First-principles data

r²SCAN run on YOBr (space group Pmmn, No. 59) finished: crystallographic density Dx = 4.15 g/cm^3, cohesive energy Ec = 5.93 eV/atom
r²SCAN run on ScRh2Si2 (space group I4/mmm, No. 139) finished: ΔHf = -1.09 eV/atom
r²SCAN run on Ba4Cd4Ge19(211) slab (space group I-43m, No. 217) (remark: may be polar) finished: surface energy σ = 0.67 J/m^2
HSE run on ordered K0.25Na0.75PtAsS2 (space group P1, No. 1) finished: calculated energy band gap = 2.48 eV
r²SCAN run on Co3CuSi4 (space group R3, No. 146) finished: ΔHf = -0.27 eV/atom
r2SCAN+rVV10 run on Ba3ScSb3 (space group Cmce, No. 64) finished: crystallographic density Dx = 4.82 g/cm^3, E_compound − E_competing phases = 6 meV/atom, cohesive energy Ec = 4.00 eV/atom
GGA-PBEsol run on Hf4Ti2Ta6Re3Au4(010) slab (space group Cmmm, No. 65) finished: work function Φ = 4.80 eV
r²SCAN run on InTa8B2Te8 (space group Cm, No. 8) finished: volume per atom = 26.2 Å3/atom
r²SCAN run on Ni9Pt (space group P2/m) (remark: the magnetic order is undecided) finished: largest local moment = 0.92 μ_B, saturation magnetisation μ_0M_s = 0.74 T, magnitude of the spin polarization at the Fermi level = 73 %, energetic preference for ferromagnetism over the lowest-lying alternative ordering = 0.0 meV per magnetic atom
r²SCAN run on KSbO3 (space group Fd-3m, No. 227) finished: calculated energy band gap = 2.14 eV
r2SCAN+U run on Ba5V5O14 (space group P-3m1, No. 164) finished: volume per atom = 14.6 Å3/atom
HSE run on Co8OsO4(SO4)7 (space group Pm) (remark: the magnetic order is undecided) finished: largest local moment = 2.63 μ_B, saturation magnetisation μ_0M_s = 0.21 T, energetic preference for ferromagnetism over the lowest-lying alternative ordering = -3 meV per magnetic atom
r2SCAN+rVV10 run on Zn3AsTe2 (space group P1), (100) surface finished: surface energy σ = 0.49 J/m^2
r²SCAN run on Zr2TiN4 (space group Fd-3m) finished: ΔHf = -1.63 eV/atom
r2SCAN+rVV10 run on B2SO6 (space group I4/m, No. 87) finished: ΔHf = -1.95 eV/atom
r2SCAN+rVV10 run on monoclinic InSe finished: volume per atom = 26.6 Å3/atom
r²SCAN run on Fe10Pd17Al3 (space group Cmmm, No. 65) finished: volume per atom = 14.0 Å3/atom
HSE run on Mg4Co2TiO8 (space group I4/mmm, No. 139) finished: calculated energy band gap = 3.82 eV
HSE run on Li2Ag4Mg3Cd3F18 (space group P4/mbm) finished: calculated energy band gap = 3.47 eV
r²SCAN run on YNi4In (space group P63mc, No. 186) finished: B0 = 145 GPa
GGA-PBEsol run on MgNiGa (space group P4/nmm, No. 129) finished: net magnetic moment μ = 0.00 μ_B/atom
r²SCAN run on Sc4Ir5Ga(105) slab (space group P4/mmm, No. 123) finished: work function Φ = 4.32 eV
HSE run on MgIn10Se10S6 (space group R3m) finished: calculated min. direct gap = 0.97 eV
r2SCAN+rVV10 run on K4ZnAs2(0001) slab (space group R-3m, No. 166) finished: IE (semilocal DFT) = 2.63 eV, semi-local DFT electron affinity (EA) = 1.52 eV